Simulation summary

Cu2 La3 Zn7 (No. 12), point defect Pd_Cu, substitution level 1/6 by PBEsol -> DOS within ~0.4 eV of EF 0.616 states/eV per atom
Si15 Sn1 (No. 156), neutral point defect V_Si (site 8 of 15), 64 atoms/cell by GFN1-xTB (tight binding) -> DOS within ~0.4 eV of EF 0.161 states/eV per atom
Pt4 S1 Se5 Te2 (No. 1), neutral point defect S_Pt (site 4 of 4), 24 atoms/cell by r²SCAN+rVV10 -> DOS within ~0.4 eV of EF 0.262 states/eV per atom
Al8 Pd1 Ti2 (No. 123), neutral point defect Ti_Pd, 44 atoms/cell by r²SCAN+rVV10 -> DOS within ~0.4 eV of EF 0.473 states/eV per atom
C1 Ge5 Si6 (No. 6), point defect As_Ge (site 2 of 5), substitution level 1/20 by PBEsol -> DOS within ~0.4 eV of EF 0.099 states/eV per atom
α-NbPt3 by TM -> DOS within ~0.4 eV of EF 0.600 states/eV per atom
Hf2Zr2NbS10 (P3m1), neutral Hf vacancy (site 1 of 2), 45-atom cell by rVV10 (remark: doubtful: the cells may differ in a second way, such as a distortion that only some of them made, so their differences needn't come from the stated change) -> DOS within ~0.4 eV of EF 0.190 states/eV per atom
Al6 Ca1 Pd4 (No. 187), point defect Pt_Pd (9-fold site), substitution level 1/12 by r²SCAN -> DOS within ~0.4 eV of EF 0.325 states/eV per atom
Mn2 O6 Pb1 (No. 162), point defect Al_Mn, substitution level 1/6 by MVS (remark: not the ground state) -> DOS within ~0.4 eV of EF 0.257 states/eV per atom, spin polarization ratio near the Fermi energy 99.06 %, M_tot per cell 14 Bohr magnetons, maximum site-projected spin moment 2.975 Bohr magnetons
YTi3Pd12 (P4/mmm), neutral Pd vacancy (site 5 of 5), 32-atom cell by PBEsol -> DOS within ~0.4 eV of EF 0.270 states/eV per atom
rutile vanadium dioxide (No. 136), point defect Fe_V, substitution level 1/8 by optB88-vdW -> DOS within ~0.4 eV of EF 0.596 states/eV per atom, spin polarization ratio near the Fermi energy 32.78 %, M_tot per cell 9.505 Bohr magnetons, maximum site-projected spin moment 3.291 Bohr magnetons
Al1 V5 (No. 12), point defect Mo_V (site 1 of 3), substitution level 1/20 by HSE12 -> DOS within ~0.4 eV of EF 0.522 states/eV per atom